First-principles data

According to r2SCAN, Ag solute in Ti has a slope of the stacking-fault energy of -13.291 mJ/m² per at.%, a stacking-fault energy of the pure metal of 349.498 mJ/m² and a volume added per dissolved atom of -0.794 Å³.
According to r2SCAN+rVV10 with HSE06 band edges, cubic boron arsenide (111)B on a titanium dioxide (110) [P4$_2$/mnm] substrate has a valence offset (film less substrate) of 3.13 eV and a conduction offset (film less substrate) of 1.51 eV.
At the r2SCAN+rVV10 level, the cubic Sc$_3$InN(111)/rhombohedral Ge$_4$As$_2$Te$_7$(0001) interface shows a shortest distance across of 2.76 Å and an interface dipole of -0.25 eV.
According to r2SCAN, ZrW$_2$/c-BN(110) has an interface energy of 3.49 J/m².
At the r2SCAN+rVV10 level, the titanium dioxide (112) [I4$_1$/amd]/rhombohedral lanthanum aluminate (01$\bar{1}$2) interface shows a shortest distance across of 1.82 Å.
At the r2SCAN+rVV10 with HSE06 band edges level, fluorite calcium fluoride (111) on a trigonal calcium metaantimonate (11$\bar{2}$0) substrate shows a valence offset (film less substrate) of -1.97 eV and a conduction offset (film less substrate) of 2.72 eV.
At the r2SCAN+rVV10 level, Pa-3 PdSb2(100) on I4/mmm Ca4Bi2O(001) shows a shortest distance across of 2.96 Å and an interface dipole of 0.85 eV.
At the r2SCAN+rVV10 with HSE06 band edges level, cubic germanium(100) on a PuBr3-type dysprosium chloride (001) substrate (remark: 4f levels left out) shows a valence offset (film less substrate) of 3.64 eV and a conduction offset (film less substrate) of -0.48 eV.